DFT results

RPBE//rev-vdW-DF2 run on CH₃C(C)C adsorbed on the Ru(101̄5) surface (remark: the same calculation in rev-vdW-DF2 missed its lab check) finished: ΔE_form (ref. CH₄(g) and H₂(g)) = 4.79 eV
r2SCAN+rVV10//rev-vdW-DF2 run on CH3N(CH)CHCHN(CH2)CH2 adsorbed on Ni-terminated δ-Ni2Si(100) (axes b < a < c) (remark: the same calculation in rev-vdW-DF2 missed its lab check) finished: ΔE_form with CH₄, NH₃ and H₂ gases as the energy reference = 7.46 eV
HSE06 (relaxed in HSE06) run on F on O's site in amorphous InGaZnO4 (cooled at 270 K/ps), at an O site originally bonded to Ga at 1.89 Å, Zn at 2.04 Å, Zn at 2.04 Å, Zn at 2.10 Å, Fermi level at the conduction band minimum, against ½F2 and ½O2 (remark: a learned potential made the glass; not checked against measurements; one site in one model; may include the glass's own relaxation) finished: E_form, charge state +1 = -1.12 eV
r2SCAN+rVV10//rev-vdW-DF2 run on cyclo[CH2CH2CHCHCH] adsorbed on Si-terminated NbSi2(10-12) (remark: the same calculation in rev-vdW-DF2 missed its lab check) finished: ΔE_form (ref. CH₄(g) and H₂(g)) = 4.56 eV
r2SCAN+rVV10//rev-vdW-DF2 run on CH₂ on Al/Ni-terminated NiAl(110) (remark: the same calculation in rev-vdW-DF2 missed its lab check) finished: ΔE_form (ref. CH₄(g) and H₂(g)) = 1.46 eV
HSE06 (relaxed in HSE06) run on interstitially incorporated O₂ molecule in amorphous gallium-zinc oxide (Ga:Zn molar ratio of 1:1), at a site beside a void where it rests at charge 0 as a triplet O2 molecule, with O bonded to Zn at 2.46 Å, and O bonded to no metal, Fermi level at the conduction band minimum, against O2 gas (remark: a learned potential made the glass; not checked against measurements, and a related check on crystals missed; without dispersion; one site in one model) finished: E_form, charge state 0 = 0.81 eV, E_form, charge state -1 = 0.14 eV, E_form, charge state -2 = -0.84 eV
HISS run on Cl on O's site in amorphous Ga-Zn oxide (Ga:Zn = 2:1), at an O site originally bonded to Ga at 1.86 Å, Ga at 1.92 Å, Ga at 2.02 Å, Fermi level at the conduction band minimum, against ½Cl2 and ½O2 (remark: a learned potential made the glass; not checked against measurements; one site in one model) finished: E_form, charge state +1 = 2.86 eV, E_form, charge state -1 = 2.33 eV
optB88-vdW//rev-vdW-DF2 run on atomic N adsorbed on Co/Si-terminated CoSi(100) precovered with 9.4 SiCl per nm², 1.17 nm² cell (remark: the same calculation in rev-vdW-DF2 missed its lab check on clean surfaces) finished: ΔE_form (ref. NH₃(g) and H₂(g)) = 1.35 eV, coverage-induced change in adsorption energy from the clean surface (positive if weaker) = 0.67 eV
r2SCAN+rVV10//rev-vdW-DF2 run on adsorbed SiH₃SiHSiH₃ on the silicon-terminated (111) surface of C54-phase TiSi₂ already bearing 17.6 titanium adatoms per square nanometer, 1.36 nm² cell (remark: the same calculation in rev-vdW-DF2 missed its lab check on clean surfaces; may include the slab's own magnetism; an adsorbed state may be short-lived) finished: ΔE_form (ref. SiH₄(g) and H₂(g)) = -2.86 eV, coverage-induced change in adsorption energy from the clean surface (positive if weaker) = -2.19 eV
RPBE//rev-vdW-DF2 run on SiHOC(CF3)(CHC(CF3)(O)) adsorbed on Rh(211) (remark: the same calculation in rev-vdW-DF2 missed its lab check; some starts fell apart, so it may be short-lived) finished: formation energy with respect to gaseous H₂O, CH₄, SiH₄, HF and H₂ = 9.49 eV
r2SCAN+rVV10//rev-vdW-DF2 run on Co(NO) adsorbed on the Co(0001) surface (remark: the same calculation in rev-vdW-DF2 missed its lab check; a ligand is bound by another atom than usual) finished: reaction energy to form it from solid cobalt and gaseous NH₃, H₂O and H₂ = 3.06 eV
rev-vdW-DF2 run on CH₂C(CH₂)N adsorbate on the aluminum-terminated (001) face of θ-CuAl₂ (remark: this method missed its lab check; the surface itself rearranges) finished: ΔE_form with CH₄, NH₃ and H₂ gases as the energy reference = 1.71 eV
HSE06 run on N_O in amorphous In-Ga oxide (In:Ga = 1:2), at an O site originally bonded to Ga at 1.87 Å, Ga at 1.88 Å, Ga at 2.04 Å, Fermi level at the conduction band minimum, against ½N2 and ½O2 (remark: a learned potential made the glass; not checked against measurements, and a related check on crystals missed; a single hole may be bound too weakly; one site in one model) finished: E_form, charge state 0 = 4.37 eV
RPBE//rev-vdW-DF2 run on CHCCCHO adsorbed on the Mo(110) surface (remark: the same calculation in rev-vdW-DF2 missed its lab check) finished: ΔE_form with CH₄, H₂O and H₂ gases as the energy reference = 4.62 eV
HISS run on interstitial H in non-crystalline In₂O₃, mean over sites, Fermi level at the conduction band minimum, against ½H2 (remark: a learned potential made the glass; not checked against measurements; some of its traps are shallow in r2SCAN, and may ionise in a larger cell) finished: E_form, charge state -1 = 0.58 eV
rev-vdW-DF2 run on Sc(CH3C(CH2)CH3)Br2 adsorbed on Al/Sc-terminated Al3Sc(111) (remark: this method missed its lab check) finished: reaction energy to form it from solid scandium and gaseous HBr, CH₄ and H₂ = -2.82 eV
optB88-vdW//rev-vdW-DF2 run on Hf(HI)(NH)I₃ on Hf/N-terminated HfN(100) (remark: the same calculation in rev-vdW-DF2 missed its lab check; the program warned about an electronic state; some starts fell apart, so it may be short-lived) finished: reaction energy to form it from solid hafnium and gaseous HI, NH₃ and H₂ = -9.95 eV
RPBE//rev-vdW-DF2 run on SiN adsorbed on Al/Ir-terminated IrAl(110) (remark: the same calculation in rev-vdW-DF2 missed its lab check) finished: ΔE_form with NH₃, SiH₄ and H₂ gases as the energy reference = 0.52 eV
optB88-vdW//rev-vdW-DF2 run on Co(CH3C(O)CHC(CH2)O)(acac) adsorbed on Si-terminated CoSi2(111), acac: acetylacetonate (remark: the same calculation in rev-vdW-DF2 missed its lab check) finished: reaction energy to form it from solid cobalt and gaseous CH₄, H₂O and H₂ = 8.89 eV
r²SCAN run on N_O in amorphous In-Ga oxide (In:Ga = 3:1), at an O site originally bonded to Ga at 1.91 Å, In at 2.20 Å, In at 2.21 Å, In at 2.33 Å, Fermi level at the conduction band minimum, against ½N2 and ½O2 (remark: a learned potential made the glass; not checked against measurements, and a related check on crystals missed; one site in one model) finished: E_form, charge state +1 = 5.18 eV, E_form, charge state -1 = 3.98 eV
RPBE//rev-vdW-DF2 run on Al(CH3CH(CH2)CH3)F adsorbed on Al-terminated Al3Ta(110) (remark: the same calculation in rev-vdW-DF2 missed its lab check) finished: reaction energy to form it from solid aluminum and gaseous CH₄, HF and H₂ = 1.40 eV
HSE06 (relaxed in HSE06) run on single H2O inserted into amorphous In-Ga-Zn oxide (1:1:4 cation ratio) as an intact molecule or an OH pair, at a site beside a void where it rests at charge 0 as two hydroxyls, with O bonded to Zn at 2.06 Å, Zn at 2.07 Å, Zn at 2.14 Å, and O bonded to Ga at 2.02 Å, Zn at 2.03 Å, Zn at 2.24 Å, Fermi level at the conduction band minimum, against water vapour (remark: a learned potential made the glass; not checked against measurements, and a related check on crystals missed; without dispersion; one site in one model) finished: E_form, charge state 0 = -0.93 eV
HSE06 run on F on O's site in amorphous In-Ga-Zn oxide (In:Ga:Zn = 2:2:1), at an O site originally bonded to In at 2.10 Å, In at 2.11 Å, In at 2.16 Å, In at 2.65 Å, Fermi level at the conduction band minimum, against ½F2 and ½O2 (remark: a learned potential made the glass; not checked against measurements; one site in one model; includes a lasting rearrangement of the glass) finished: E_form, charge state +1 = -0.87 eV, E_form, charge state -1 = -0.20 eV
r²SCAN run on Cl on O's site in amorphous In-Ga-Zn oxide (In:Ga:Zn = 2:1:2), at an O site originally bonded to Zn at 2.03 Å, Zn at 2.08 Å, In at 2.11 Å, In at 2.25 Å, Fermi level at the conduction band minimum, against ½Cl2 and ½O2 (remark: a learned potential made the glass; not checked against measurements; one site in one model; includes a lasting rearrangement of the glass) finished: E_form, charge state +1 = 0.10 eV
RPBE//rev-vdW-DF2 run on Mo(CO) on Si-terminated h-MoSi₂(101̄1) (remark: the same calculation in rev-vdW-DF2 missed its lab check) finished: reaction energy to form it from solid molybdenum and gaseous CH₄, H₂O and H₂ = 2.27 eV
RPBE//rev-vdW-DF2 run on CHCHCC(C)O adsorbed on Ir(211) (remark: the same calculation in rev-vdW-DF2 missed its lab check) finished: ΔE_form with CH₄, H₂O and H₂ gases as the energy reference = 7.21 eV
optB88-vdW//rev-vdW-DF2 run on Ti(CH3)Cp2 adsorbed on Al-terminated Al3Ti(110) (remark: the same calculation in rev-vdW-DF2 missed its lab check) finished: E_form (ref. Ti(s), CH₄(g), H₂(g)) = 9.73 eV
r²SCAN run on interstitial fluorine in amorphous indium gallium oxide (In:Ga = 1:1), at a site where it rests at charge -1 as a fluoride ion, with F bonded to In at 2.17 Å, Ga at 2.24 Å, In at 2.62 Å, Fermi level at the conduction band minimum, against ½F2 (remark: a learned potential made the glass; not checked against measurements; one site in one model; includes a lasting rearrangement of the glass) finished: E_form, charge state -1 = -2.95 eV
RPBE//rev-vdW-DF2 run on Ti(N(CH3)2)Cp adsorbed on N/Ti-terminated TiN(100) (remark: the same calculation in rev-vdW-DF2 missed its lab check) finished: reaction energy to form it from solid titanium and gaseous CH₄, NH₃ and H₂ = 7.71 eV
rev-vdW-DF2 run on P2 on CsCl-type RuSi(110) terminated by both Ru and Si (remark: this method missed its lab check) finished: ΔE_form (ref. PH₃(g) and H₂(g)) = -1.71 eV
r²SCAN run on O_i in a-In-Ga-Zn-O (In:Ga:Zn = 2:3:1), at a site where it rests at charge 0 as a peroxide ion, with O bonded to Ga at 1.95 Å, In at 2.11 Å, and O bonded to Ga at 2.09 Å, In at 2.17 Å, In at 2.27 Å, Fermi level at the conduction band minimum, against ½O2 (remark: a learned potential made the glass; not checked against measurements, and a related check on crystals missed; one site in one model) finished: E_form, charge state 0 = 0.71 eV, E_form, charge state -2 = -1.31 eV
optB88-vdW//rev-vdW-DF2 run on CHCHCHCCH adsorbed on the Cu(111) surface (remark: the same calculation in rev-vdW-DF2 missed its lab check) finished: ΔE_form (ref. CH₄(g) and H₂(g)) = 7.38 eV